DFT results

Task: estimate the HISS result for a Si dangling bond back-bonded to three C atoms near the SiO2/4H-SiC(1-100) interface (0.4 Å into the 4H-SiC from interface 2, Fermi level at the VBM of 4H-SiC, against H2 molecules) (remark: one site in one model; not checked against measurements).
Answer: formation energy from the H-passivated site (charge +1) -1.15 eV and formation energy from the H-passivated site (charge -1) 4.98 eV

Task: estimate the HISS result for a Si dangling bond (backed by two Si and one O) near the interface of SiO2 on Si(001) (1.3 Å into the Si from interface 1, Fermi level at the VBM of Si, against H2 molecules) (remark: one site in one model; not checked against measurements).
Answer: formation energy from the H-passivated site (charge +1) 1.04 eV, formation energy from the H-passivated site (charge 0) 1.44 eV and formation energy from the H-passivated site (charge -1) 3.01 eV

Q: What does HSE06 give for a Si dangling bond (backed by three Si, a centre of the Pb family) near the interface of HfO2/SiO2 on Si(110) (0.9 Å into the Si from interface 4, the lower (110) face of Si against SiO2, Fermi level at the VBM of Si, against H2 molecules) (remark: one site in one model; not checked against measurements)?
A: The formation energy from the H-passivated site (charge +1) is 0.90 eV, the formation energy from the H-passivated site (charge 0) is 1.09 eV and the formation energy from the H-passivated site (charge -1) is 2.12 eV.

Task: estimate the HISS result for an As dangling bond (backed by one As, one Ga and one In) near the interface of Al2O3 on As-terminated In0.5Ga0.5As(001) (1.3 Å into the In0.5Ga0.5As from interface 2, the lower As-terminated (001) face of In0.5Ga0.5As against Al2O3, Fermi level at the VBM of In0.5Ga0.5As, against H2 molecules) (remark: one site in one model; the defect moves or rebonds away from this site; not checked against measurements).
Answer: formation energy from the H-passivated site (charge +1) 0.73 eV

Task: estimate the HISS result for an O3≡Ge• dangling bond near the GeO2/Ge(001) interface (depth 3.6 Å in a-GeO2 from interface 2, Fermi level at the Ge valence-band maximum, referenced to H2 molecules) (remark: one site in one model; not converged with the cell's size; not checked against measurements).
Answer: formation energy from the H-passivated site (charge +1) 1.30 eV